First-principles data

Calculations on Rh4Fe in R-3m, No. 166 (at 12 GPa) with GGA-PBEsol yield a density of states within about 0.2 eV of the Fermi level of 1.244 states/eV per atom, a spin polarisation near the Fermi level of -0.76 % and a largest spin moment on one atom of 2.383 μB.